DFT results

[HLE17] ZrTaIr2 in P4/mmm, (110) surface, 6.3 Å film: density of states within about 0.2 eV of the Fermi energy = 1.053 states/eV per atom
[mBEEF] LiCaSn in P6̄m2, (112̄0) slab, 7.3 Å thin film: density of states within about 0.2 eV of the Fermi energy = 0.287 states/eV per atom
[PBEsol] V₅Al₃ in I4̄m2: density of states within about 0.2 eV of the Fermi energy = 0.719 states/eV per atom, G_Hill = 58.21 GPa, modulus of elasticity (Hill average) = 156.0 GPa, elastic tensor component C11 = 188.3 GPa, elastic tensor component C12 = 168.9 GPa, elastic tensor component C13 = 129.0 GPa
[HSE06] Ta4W in I4/m, (100) surface, 7.3 Å film: density of states within about 0.2 eV of the Fermi energy = 0.676 states/eV per atom
[rev-vdW-DF2] Hf₃Se₄ in C2/m: density of states within about 0.2 eV of the Fermi energy = 0.499 states/eV per atom
[PBEsol] Sc₂ZnGa, film with its surfaces parallel to the (110) planes, thickness ~9 Å, In replacing the outermost Ga atoms: density of states within about 0.2 eV of the Fermi energy = 0.908 states/eV per atom
[HISS] BaPdSb2 in Cmcm (remark: doubtful): density of states within about 0.2 eV of the Fermi energy = 0.243 states/eV per atom
[PBEsol] lithium ytterbium oxide, film with its surfaces parallel to the (001) planes, ~7 Å thick (remark: 4f levels left out): density of states within about 0.2 eV of the Fermi energy = 2.120 states/eV per atom
[HSE06] Hf₂ZnC in Cmcm, (001) slab, 8.9 Å thin film: density of states within about 0.2 eV of the Fermi energy = 0.319 states/eV per atom
[r2SCAN] V₄Cr₂Mn₃ in P3̄m1, (112̄0) slab, 8.0 Å thin film: density of states within about 0.2 eV of the Fermi energy = 0.909 states/eV per atom
[r2SCAN] Au₅In in P2/m, (110) slab, 11.4 Å thin film (remark: doubtful: the cells may differ in a second way, such as a distortion that only some of them made, so their differences needn't come from the stated change): density of states within about 0.2 eV of the Fermi energy = 0.257 states/eV per atom
[GAM] Sr2PdAg, (110) film, about 13 Å thick, with Li for the outermost Ag (remark: doubtful): density of states within about 0.2 eV of the Fermi energy = 0.545 states/eV per atom
[r2SCAN+rVV10] SrPdSi in P2₁3, (001) slab, 9.7 Å thin film: density of states within about 0.2 eV of the Fermi energy = 0.566 states/eV per atom
[SOGGA] WAl in P4/nmm, (101) slab, 11.3 Å thin film: density of states within about 0.2 eV of the Fermi energy = 0.471 states/eV per atom
[LDA] Y5InTe4, (001) film, about 9 Å thick (on the ordered crystal's own axes), with Tl for the outermost In: density of states within about 0.2 eV of the Fermi energy = 0.445 states/eV per atom
[r2SCAN] Co₂PtSi₂ in P4/mbm, (100) slab, 13.2 Å thin film (remark: doubtful: a missing or small moment may come from starting with too little spin, or none): density of states within about 0.2 eV of the Fermi energy = 0.699 states/eV per atom
[WC] Rh3Sn4, (100) film, about 12 Å thick, with Co for the outermost Rh: density of states within about 0.2 eV of the Fermi energy = 0.737 states/eV per atom, spin polarization around the Fermi energy = -25.41 %, largest local magnetic moment (spin contribution) = 0.959 Bohr magnetons
[HISS] RhPd₄Zn₅ in P4/mmm, (101) slab, 8.9 Å thin film: density of states within about 0.2 eV of the Fermi energy = 0.254 states/eV per atom
[PBEsol] Au₃Ag₂In₄ in P3m1 (remark: doubtful): density of states within about 0.2 eV of the Fermi energy = 0.344 states/eV per atom
[HSE06] Ti3MoRh2 in P-3m1, (10-10) surface, 3.8 Å film: density of states within about 0.2 eV of the Fermi energy = 0.646 states/eV per atom
[r2SCAN] Hf₂Zr₂VSe₁₀ in C2/m, 2D form, 2 layers thick: density of states within about 0.2 eV of the Fermi energy = 0.192 states/eV per atom, spin polarization around the Fermi energy = 59.65 %, largest local magnetic moment (spin contribution) = 1.353 Bohr magnetons
[BEEF-vdW] La5AuSn2 in Pbam, (010) surface, 12.8 Å film: density of states within about 0.2 eV of the Fermi energy = 0.968 states/eV per atom
[PBEsol] Y₃Ru₂Ni in P4/mmm, (101) slab, 9.6 Å thin film: density of states within about 0.2 eV of the Fermi energy = 0.725 states/eV per atom
[r2SCAN] CrWN₂ in R3m, (112̄0) slab, 7.1 Å thin film (remark: not the ground state): density of states within about 0.2 eV of the Fermi energy = 0.326 states/eV per atom, spin polarization around the Fermi energy = 79.69 %, largest local magnetic moment (spin contribution) = 3.129 Bohr magnetons
[PBEsol] TaSe₄ in P4/mcc, (110) slab, 16.7 Å thin film: density of states within about 0.2 eV of the Fermi energy = 0.290 states/eV per atom
[WC] LaAuZn2Si in Imm2, (100) surface, 12.7 Å film: density of states within about 0.2 eV of the Fermi energy = 0.489 states/eV per atom
[vdW-DF-cx] Ta2N in P-31m, (10-11) surface, 10.0 Å film: density of states within about 0.2 eV of the Fermi energy = 0.641 states/eV per atom
[r2SCAN] Nb2NiGe2 in C2/m, (100) surface, 12.8 Å film: density of states within about 0.2 eV of the Fermi energy = 0.468 states/eV per atom
[OFR2] CaLaSi₂, film with its surfaces parallel to the (001) planes, ~13 Å thick, indexed on the ordered crystal's axes, outermost Si replaced by Ga: density of states within about 0.2 eV of the Fermi energy = 0.635 states/eV per atom
[r2SCAN] Hf₂CSe MAX phase, (112̄0) slab, 5.1 Å thin film (remark: doubtful): density of states within about 0.2 eV of the Fermi energy = 0.599 states/eV per atom
[PBEsol] YFePdSi₂ in I4̄m2, (100) slab, 5.9 Å thin film (remark: doubtful): density of states within about 0.2 eV of the Fermi energy = 0.866 states/eV per atom, spin polarization around the Fermi energy = -25.18 %, largest local magnetic moment (spin contribution) = 1.710 Bohr magnetons
[rVV10] MgZrPd₂ in Fm3̄m, (110) slab, 9.2 Å thin film (remark: doubtful): density of states within about 0.2 eV of the Fermi energy = 0.714 states/eV per atom